First-principles data

wurtzite GaN (space group P63mc), Ca on Ga's site next to P on N's site, net spin 0 μB at charge +3 and 1 μB at charge +2, in a metastable form at charge +3
functional: HSE06 hybrid DFT
remark: it has rearranged away from the named sites; one charge is never the lowest (negative U); the same atoms are lower as another defect; such barriers missed their lab check, and real ones can be far lower
classical capture barrier from the configuration-coordinate curves (hole capture at charge +2): 0.08 eV
Marcus capture barrier (hole capture at charge +2): 0.08 eV

sphalerite (ZnS), titanium replacing zinc (TiZn), N↑ − N↓ equivalent to 1 μB at q = +1 and 2 μB at q = 0
functional: r2SCAN meta-GGA
remark: such barriers missed their lab check, and real ones can be far lower
classical capture barrier from the configuration-coordinate curves (electron capture at charge +1): 0.62 eV
Marcus capture barrier (electron capture at charge +1): 0.58 eV
classical capture barrier from the configuration-coordinate curves (hole capture at charge 0): 1.14 eV
Marcus capture barrier (hole capture at charge 0): 1.05 eV